Σ13 (31-40)[0001] symmetric tilt grain boundary in hcp Os
functional: DFT-PBEsol
remark: not checked against measurements
ideal work of separation: 6.31 J/m2

the Σ39 (752)[-111] symmetric tilt grain boundary in bcc Ta
functional: DFT-r2SCAN
remark: not checked against measurements
ideal work of separation: 4.27 J/m2

(212) twin plane in monoclinic HfO₂
functional: DFT-r2SCAN
remark: not checked against measurements
ideal work of separation: 1.70 J/m2

Σ51 (117)[1-10] symmetric tilt grain boundary in diamond-cubic Si
functional: DFT-PBEsol
remark: not checked against measurements; may depend on the cell's size
ideal work of separation: 2.23 J/m2

the Σ5 (210)[001] symmetric tilt grain boundary in CsCl-type NiAl
functional: DFT-r2SCAN
remark: not checked against measurements
ideal work of separation: 3.28 J/m2

7 F atoms per nm² between two MnP-type NiSi(010) crystals, stacking from bottom to top, close-packed rows parallel
functional: DFT-r2SCAN
remark: this method missed its lab check; an idealized interface; a lower structure may exist
separation energy per unit area at the weakest plane: 1.20 J/m2

fcc Ir(111)/S/fcc Ir(111) junction with 3.5 S atoms per nm², layers from bottom to top, close-packed rows in parallel, the two leads related by a twin
functional: DFT-PBEsol
remark: the same calculation in r2SCAN missed its lab check; an idealized interface; the parted faces rebuild
separation energy per unit area at the weakest plane: 3.77 J/m2

D022 Al3Ti(112) / 7.3 Cl atoms per nm² / D022 Al3Ti(112) junction, aligned leads with parallel close-packed rows, layers given bottom to top
functional: RPBE
remark: the same calculation in r2SCAN missed its lab check; an idealized interface; a small or negative work is unsure
separation energy per unit area at the weakest plane: -0.10 J/m2

(202̄5) twin boundary in WC-type TaN
functional: DFT-PBEsol
remark: not checked against measurements
ideal work of separation: 5.04 J/m2

the Σ5 (110)/(7-10)[001] asymmetric tilt grain boundary in bcc W
functional: DFT-r2SCAN
remark: not checked against measurements
ideal work of separation: 4.94 J/m2

the Σ17 (410)[001] symmetric tilt grain boundary in CsCl-type RuAl
functional: DFT-PBEsol
remark: not checked against measurements; a lower structure may exist
ideal work of separation: 3.94 J/m2

junction of two bcc Mo(110) electrodes separated by F at 7.1 atoms per nm², stacking from bottom to top, close-packed rows parallel
functional: DFT-r2SCAN
remark: this method missed its lab check; an idealized interface
separation energy per unit area at the weakest plane: 2.44 J/m2

[11̄0] symmetric tilt Σ51(117) GB in face-centred cubic Ag
functional: DFT-PBEsol
remark: not checked against measurements; the cut leaves faces that lie above the crystal's plain ones
ideal work of separation: 1.97 J/m2

Σ3 (221̄)/(001)[11̄0] asymmetric tilt grain boundary in fcc Al
functional: DFT-PBEsol
remark: not checked against measurements
ideal work of separation: 1.82 J/m2

Σ3 (221̄)/(001)[11̄0] asymmetric tilt grain boundary in fcc Au
functional: RPBE
remark: not checked against measurements
ideal work of separation: 0.96 J/m2

the Σ83 (119)[1-10] symmetric tilt grain boundary in fluorite CoSi2
functional: DFT-r2SCAN
remark: not checked against measurements; may include another fault beside the boundary; a lower structure may exist; may not be converged
ideal work of separation: 3.82 J/m2